We ran GGA-PBE on Ag2Cu3NiSn2 [Pm] (-4.5% uniaxial strain along [010]) and found that its a is 5.706 Å, its b is 4.241 Å, its lattice parameter c is 5.941 Å, its density is 9.094 g/cm³, its mean nearest-neighbour distance is 2.645 Å and its min. Ni–1NN distance is 2.619 Å.

We ran r2SCAN+D3(BJ) on NbVWS8 [Cm] (at 2 GPa) and found that its a is 22.54 Å, its b is 4.419 Å, its lattice parameter c is 5.551 Å, its density is 3.509 g/cm³, its mean nearest-neighbour distance is 2.183 Å and its min. V–1NN distance is 1.999 Å.

When ordered Zr0.75Hf0.25O2 [P-4m2] is calculated with GGA-PBEsol, the a is 3.578 Å, the lattice parameter c is 10.33 Å, the density is 7.285 g/cm³ and the mean nearest-neighbour distance is 2.072 Å.

When W3Ge2Si4 [Fmm2] (-1.6% biaxial strain in the (010) plane) is calculated with r²SCAN, the a is 4.524 Å, the b is 13.88 Å, the lattice parameter c is 7.799 Å, the density is 10.98 g/cm³, the mean nearest-neighbour distance is 2.577 Å and the min. Si–1NN distance is 2.554 Å.

We ran GGA-PBEsol on simple cubic silicon (-2% biaxial strain in the (111) plane) and found that its a is 2.517 Å, its density is 2.933 g/cm³, its mean nearest-neighbour distance is 2.517 Å, its min. Si–1NN distance is 2.517 Å, its longest Si–X distance (X = first-shell neighbor) is 2.517 Å and its (111) out-of-plane strain is 4.068 %. Experiment gives unstrained Si (diamond, Fd-3m) a density of 2.32 g/cm³ (293 K).

When Hf4SnGeSi2O16 [P-4m2] (+1.6% uniaxial strain along [001]) is calculated with GGA-PBEsol, the a is 6.611 Å, the lattice parameter c is 6.340 Å, the density is 7.296 g/cm³, the mean nearest-neighbour distance is 1.800 Å, the min. O–1NN distance is 1.645 Å and the longest O–X distance (X = first-shell neighbor) is 2.414 Å.

When Zn4SnSiO8 [F-43m] is calculated with r²SCAN, the a is 8.426 Å, the density is 5.955 g/cm³ and the mean nearest-neighbour distance is 1.880 Å.

When tin disulfide (SnS2) [I4/m] is calculated with PBE+D3(BJ), the a is 13.06 Å, the lattice parameter c is 3.737 Å, the density is 3.811 g/cm³, the mean nearest-neighbour distance is 2.538 Å and the min. NN distance for Sn is 2.516 Å. Measurements on SnS2 (α) find a density of 4.5 g/cm³.

When CdZrO2Br2 [P4mm] is calculated with PBE+D3(BJ), the a is 3.685 Å, the lattice parameter c is 8.417 Å, the density is 5.744 g/cm³, the mean nearest-neighbour distance is 2.439 Å, the min. Zr–1NN distance is 2.045 Å and the longest Zr–X distance (X = first-shell neighbor) is 2.045 Å.

We ran GGA-PBEsol on SrCuPbO4 [I4mm] and found that its a is 3.823 Å, its lattice parameter c is 12.16 Å, its density is 7.893 g/cm³ and its mean nearest-neighbour distance is 2.064 Å.

We ran GGA-PBEsol on a two-dimensional (2D) nanosheet of BiSb5Se9 and found that its a is 6.961 Å, its mean nearest-neighbour distance is 2.818 Å, its out-of-plane distance between the outermost atoms is 6.866 Å, its min. Se–1NN distance is 2.756 Å and its longest Se–X distance (X = first-shell neighbor) is 2.999 Å.

When ordered ZnSe0.25Te0.75 [R3m] (+1.5% uniaxial strain along [0001]) is calculated with GGA-PBE, the a is 4.284 Å, the lattice parameter c is 42.66 Å, the density is 5.313 g/cm³, the mean nearest-neighbour distance is 2.608 Å, the min. Zn–1NN distance is 2.505 Å and the longest Zn–X distance (X = first-shell neighbor) is 2.699 Å.

We ran LDA on Fe4CoPt2Ni [R3m] and found that its a is 4.056 Å, its lattice parameter c is 20.22 Å, its density is 12.65 g/cm³ and its mean nearest-neighbour distance is 2.373 Å.

When BiTaS2Se2 [P3m1] (at 3 GPa) is calculated with PBE+D3(BJ), the a is 3.443 Å, the lattice parameter c is 12.25 Å, the density is 8.084 g/cm³, the mean nearest-neighbour distance is 2.644 Å, the min. Se–1NN distance is 2.611 Å and the longest Se–X distance (X = first-shell neighbor) is 2.956 Å.

When InGaAsSb [Cm] (+2% biaxial strain in the (010) plane) is calculated with GGA-PBE, the a is 16.63 Å, the b is 4.315 Å, the lattice parameter c is 10.66 Å, the density is 5.159 g/cm³, the mean nearest-neighbour distance is 2.639 Å and the min. Sb–1NN distance is 2.681 Å.

We ran PBE+D3(BJ) on NiO2 [R-3m] (+2.4% biaxial strain in the (0001) plane) and found that its a is 2.882 Å, its lattice parameter c is 14.12 Å, its density is 4.450 g/cm³, its mean nearest-neighbour distance is 1.900 Å, its min. O–1NN distance is 1.900 Å and its longest O–X distance (X = first-shell neighbor) is 1.900 Å.